Computed values

PET-OMat-S (machine-learned potential) predicts that AlAs3Ga2 (Imm2) has a V/N of 23.7 Å3/atom. CHGNet 0.3.0 (machine-learned potential) predicts that Mn6O (P-31m) (uniaxial strain ε = +1% along [0001]) (remark: doubtful: it relaxed to a cell whose proportions differ from the given one's by over 8%) has a strain energy of 0.763 meV atom⁻¹ and an axial stress under uniaxial loading (tensile positive) of 2.374 GPa.